First-principles data

At the PBEsol on HSE06 geometries level, a complex of boron replacing carbon and oxygen in an interstitial position (B_C–O_i) in 4H-SiC (4H polytype, charge 0, spin 1/2, on the hexagonal site of C, about Cs symmetry, nucleus: C with 4 Si at 1.86 to 1.90 Å, 3.0 Å from the atom with the most spin, mean of 2 alike) (remark: this charge is never the stable one) shows an A_iso(¹³C) of 16.3 MHz, an anisotropic ¹³C HFC A_aniso (A∥ = A_iso + 2A_aniso) of 3.66 MHz and a site spin magnetisation (Voronoi-cell integration) of 0.036 electrons.